First-principles data

With rev-vdW-DF2, we obtain for the band of the antisymmetric N-C stretch of CH3 bonded to N (mixed with the rock of CH3 bonded to N; 3 modes per cell) at the reacting site before the step O-Mo(NMe2)3* → O-MoH(NMe2)2* + MeN=CH2 (earlier: Mo(NMe2)4 binds at O-H and loses NMe2 as HNMe2) on α-cristobalite SiO2(101) with a single-silanol density of 4.9 nm⁻² (cell area 1.6 nm²) (remark: not checked against measurements) an infrared intensity (per cell, field normal to the surface) of 17 km/mol.